Computed values

An isolated sheet of PbGeSe2Te was studied in MACE-MPA-0 (machine-learned potential) (remark: doubtful: it includes the strain energy of another functional's geometry), where its formation energy equals -0.17 eV/atom. Within PBE, Co2Ni2SiGe3 (P1) (2 + 2 superlattice) is found to have a formation energy of -0.33 eV/atom. NiAs-type CrTe was studied in r2SCAN (remark: doubtful: it includes the strain energy of another functional's geometry), where its formation energy equals -0.30 eV/atom. Within SevenNet-0 (machine-learned potential), Fe2CoRhN (#123) (SL with (m, n) = (2, 2)) is found to have a formation energy of -0.04 eV/atom. Within PBEsol, TaSF2 (#123) is found to have a formation energy of -2.02 eV/atom. CuPt-ordered Ga0.5Al0.5As (#160) was studied in LAK (remark: doubtful: it includes the strain energy of another functional's geometry), where its formation energy equals -0.54 eV/atom. Within SevenNet-0 (machine-learned potential), GaAlO3 (Cm) is found to have a formation energy of -2.46 eV/atom. Within PBE+D3(BJ), a sheet of InGaSSe is found to have a formation energy of -0.48 eV/atom. Within LDA, W2Re (Fmmm) (remark: doubtful: it includes the strain energy of another functional's geometry) is found to have a formation energy of 0.11 eV/atom. Within PBEsol+D3(BJ), ordered In0.5Ga0.5Sb (#156) (SL with (m, n) = (3, 3)) (remark: doubtful: it includes the strain energy of another functional's geometry) is found to have a formation energy of 0.00 eV/atom. Cd2ZnHgS2Se2 (R3m) (2 + 2 superlattice) was studied in AM05, where its formation energy equals -0.50 eV/atom. Fe2PtPd (#47) was studied in rSCAN (remark: doubtful: it includes the strain energy of another functional's geometry), where its formation energy equals -0.22 eV/atom. Within MACE-MPA-0 (machine-learned potential), SnPbSi2CGe3 (#25) (SL with (m, n) = (1, 1)) is found to have a formation energy of 0.31 eV/atom. Li4TeSeO6 (#1) (SL with (m, n) = (1, 1)) was studied in PBE (remark: doubtful: it includes the strain energy of another functional's geometry), where its formation energy equals -1.46 eV/atom. TiWSe4 (P-6m2) was studied in r2SCAN (remark: doubtful: it includes the strain energy of another functional's geometry), where its formation energy equals -0.87 eV/atom. TiMoSiGe (P3m1) (3 + 3 superlattice) was studied in PBE, where its formation energy equals -0.30 eV/atom.